| Formula | Symmetry | Case | Theory | Bethe-Salpeter binding energy E_b of the first singlet exciton [eV] | E(first bright exciton) − E(S_1) [meV] | Energy spacing from the lowest singlet exciton (S_1) to the first nondark one [meV] | Total oscillator strength of the lowest bright exciton [per nm³] | Oscillator strength f of the lowest-energy bright exciton, maximized over light polarization [per nm³] | ΔE_ST [meV] |
|---|---|---|---|---|---|---|---|---|---|
| (HNO3)(XeF2) | Pnma | gap: HSE06 | the Bethe-Salpeter equation (on r2SCAN's bands) | 3.378 | 1960 | 1960 | 0.14 | 0.4 | 543.3 |
| Cs2HgIBr3 | P21/m | - | the Bethe-Salpeter equation (on r2SCAN's bands) | 1.049 | 0.000 | 0.000 | 0.18 | 0.5 | 469.5 |
| Ruddlesden–Popper Ba3Zr2O7 | - | gap: HSE06 | the Bethe-Salpeter equation (on r2SCAN's bands) | 0.413 | 129 | 77 | 0.86 | 1.3 | 5.2 |
| double perovskite barium indium tantalate | - | gap: HSE06 | the Bethe-Salpeter equation (on r2SCAN's bands) | 1.116 | 454 | 454 | 4.31 | 4.3 | 251.4 |